Computed values

compound  symmetry  system  method  E_vac − EF [eV]
Ni3Sn4  C2/m  (0 0 1)-oriented surface, d_slab = 5.1 Å  DFT (r2SCAN)  4.43
NiAs-type vanadium phosphide  -  (11-20)-oriented surface, d_slab = 11.0 Å  DFT (PBE)  4.49
CuSe2 (copper diselenide)  Pnnm  (1 0 0)-oriented surface, d_slab = 15.0 Å  DFT (PBE)  5.00
CoNi2  P-3m1  (0001)-oriented surface, d_slab = 6.0 Å  DFT (PBEsol)  4.98